Simulation summary

r2SCAN+rVV10 predicts that the (0001) surface of MnSi2Te4 (R-3m) has a work function φ of 4.64 eV.
r2SCAN meta-GGA predicts that the Ni3Al15Ge4(211) surface (Im-3m) (nonmagnetic calculation) has a work function φ of 4.21 eV.
r2SCAN meta-GGA gives the Tb6Ni2Ga(100) surface (Immm) (nonmagnetic calculation) a work function φ of 2.87 eV.
r2SCAN meta-GGA predicts that the Y3MnCo8(01-12) surface (R-3m) has a work function φ of 3.47 eV.
r2SCAN meta-GGA gives the Ti4NiAg(110) surface (P4/mmm) (nonmagnetic calculation) a work function φ of 3.92 eV.
r2SCAN meta-GGA gives the Sc3TeSe(101) surface (P2_1/m) a work function φ of 3.30 eV.
r2SCAN meta-GGA gives the MgV2O5(011) surface (Cmcm) a work function φ of 5.14 eV.
r2SCAN meta-GGA gives the (112) surface of ThFe2SiC (Cmcm) a work function φ of 3.62 eV.
r2SCAN meta-GGA predicts that the Pt8Te(112) surface (I4/mmm) has a work function φ of 4.99 eV.
r2SCAN meta-GGA gives the (11-21) surface of omega-Zr (P6/mmm) a work function φ of 3.39 eV. As measured, Zr (α, P63/mmc) has a work function of 4.05 eV.
r2SCAN meta-GGA gives the (101) surface of Ta2NbPd3 (Pmma) a work function φ of 4.44 eV.
r2SCAN meta-GGA gives the Nb3C2(010) surface (C2/m) a work function φ of 3.93 eV.
r2SCAN meta-GGA gives the Pr2HoSi2(211) surface (P4/mbm) a work function φ of 3.18 eV.
r2SCAN meta-GGA gives the Zr3Ti2Al3(10-12) surface (P6_3/mcm) a work function φ of 4.06 eV.
r2SCAN meta-GGA gives the Y2HgTl(331) surface (Fm-3m) a work function φ of 3.53 eV.
r2SCAN+rVV10 gives the ZrPd6Bi(112) surface (P4/mmm) a work function φ of 4.68 eV.
r2SCAN meta-GGA predicts that the (100) surface of W4Mo (I4/m) has a work function φ of 3.99 eV.
r2SCAN+rVV10 gives the (210) surface of CaGaP (Pnma) a work function φ of 3.57 eV.
r2SCAN meta-GGA predicts that the Y2ZrN3(10-12) surface (P-3m1) has a work function φ of 1.74 eV.
r2SCAN+D4 gives the Sb8Te3(01-18) surface (R-3m) a work function φ of 4.24 eV.
r2SCAN meta-GGA predicts that the CaZnSi(10-12) surface (P6_3/mmc) has a work function φ of 3.80 eV.
r2SCAN meta-GGA gives the (201) surface of Hf2MoSi2 (P4/mbm) a work function φ of 4.38 eV.
r2SCAN meta-GGA predicts that the V3Cr2(110) surface (I4/mmm) has a work function φ of 4.67 eV.
r2SCAN meta-GGA gives the UNi2Ge2(103) surface (I4/mmm) a work function φ of 4.10 eV.